compound	space group	theory	volume [Å^3/atom]
FrRuF6	R-3m	hybrid DFT (HSE06)	20.4